{"compound": "amorphous SiO2 with 4.1 OH per 100 Å² of surface", "system": "reaction O-H* + Ru(tmm)(CO)3 → O-Ru(CO)3(tmm·H)* (Ru(tmm)(CO)3 = tricarbonyl(trimethylenemethane)ruthenium) at a full inhibitor layer of (3-aminopropyl)triethoxysilane (bound by APTES + H* → SiC7H18NO2* + C2H6O; 1.4 per nm²), 1.45 nm² cell, gas at 10 Pa", "method": "transition-state theory on ωB97M-V//r2SCAN+rVV10", "remark": "not checked against measurements; an unconfirmed saddle; one patch of a glass that a learned potential made; the product can fall back, so it assumes a further step that takes 1 s; the slab has a lower form; with estimated vibrations", "log10 of the net rate per site in s⁻¹ at 150 °C, ignoring competing reactions": -16.6, "log10 of the net rate per site in s⁻¹ at 250 °C, ignoring competing reactions": -15.8, "log10 of the net rate per site in s⁻¹ at 350 °C, ignoring competing reactions": -15.5}
{"compound": "amorphous Si3N4 with 4.3 NH2 and 4.3 NH per nm²", "system": "reaction [C2H2O2]H* + RuO4 → [C2H2O2]ORuO2(OH)* at a full inhibitor layer of acetic acid (bound by AcOH + NH2* → C2H3O2* + NH3; 4.3 per nm²), 1.16 nm² cell, gas at 10 Pa", "method": "transition-state theory on r2SCAN+rVV10", "remark": "not checked against measurements; from a constrained structure, not a true saddle; its edge-sharing tetrahedra may be unusually reactive; one patch of a glass that a learned potential made; the slab has a lower form; with estimated vibrations", "log10 of the net rate per site in s⁻¹ at 150 °C, ignoring competing reactions": -5.1, "log10 of the net rate per site in s⁻¹ at 250 °C, ignoring competing reactions": -4.1, "log10 of the net rate per site in s⁻¹ at 350 °C, ignoring competing reactions": -3.9}